Simulation summary

Task: estimate the r2SCAN+U, with independent particles result for Ni3Se4O10Cl2 (C2/m) (gap: own, wavelength: 193, period: 100, width: 30, height: 150).
Answer: real part of the film's complex refractive index at 193 nm 2.02 and film extinction coefficient at 193 nm 0.85

Q: What does r²SCAN give for an orthorhombic AuSi(011) slab (Cmcm)?
A: The surface energy σ is 0.86 J/m2.

Q: What does r²SCAN give for CaTa2Al4 (I4/mmm)?
A: The formation enthalpy is -0.27 eV atom⁻¹.

Q: What does r²SCAN give for monoclinic KAgHfTe3 (P21/m)?
A: The density ρ is 6.25 g/cm3, the ΔE vs. competing phases is -36 meV per atom and the energy of cohesion is 3.73 eV atom⁻¹.

Task: estimate the r2SCANh result for monoclinic Ca2DyTaO6 (P21/c).
Answer: formation enthalpy -3.49 eV atom⁻¹

Q: What does r²SCAN give for Sc4GeTe3 (Pm-3m)?
A: The calculated energy band gap is 0.00 eV.

Task: estimate the r²SCAN result for tetragonal Ba3OTe2 (P4/nmm).
Answer: mean atomic volume 39.5 A^3/atom

Task: estimate the ensemble Monte Carlo (on r2SCAN's valleys corrected by HSE06) result for tetragonal ordered Ga0.75Al0.25P (I-42m).
Answer: electron drift velocity reduction from E_peak to 2E_peak (T = 600 K) 12 %, electron peak velocity v_peak at 600 K 0.697 10⁷ cm/s, field E at which electron vd reaches 90% of v_max at 600 K 93 kV/cm, MC-simulated electron mobility μn along the applied field at T = 600 K 110 cm2/V·s, average electron energy at 100 kV/cm and 600 K 0.158 eV and average electron transit velocity for the first 50 nm traveled in a 100 kV/cm field at 600 K 0.66 10⁷ cm/s